Calculated properties

ZrRhP in F-43m / r²SCAN / mass per unit volume: 7.063 g/cc / average nearest-neighbour interatomic distance: 2.581 Å / a: 5.960 Å / mean distance between the phosphorus site and the 4 closest atoms: 2.581 Å
Al5N2PAs2 in Cm, no. 8 / r²SCAN / mass per unit volume: 3.482 g/cc / average nearest-neighbour interatomic distance: 2.103 Å / a: 11.87 Å / b-axis length: 3.604 Å / unit cell dimension c: 8.901 Å / β angle of the conventional unit cell: 120.6 °